## Ti2MoGe2Si4 (#21)
optPBE-vdW results
average DOS within approximately ±0.2 eV of the Fermi level: 0.324 states/eV per atom

## CoNiZnSi (#216)
HSE12s results
average DOS within approximately ±0.2 eV of the Fermi level: 0.212 states/eV per atom
spin polarization near EF: -4.76 %
maximum local spin moment: 1.845 μ_B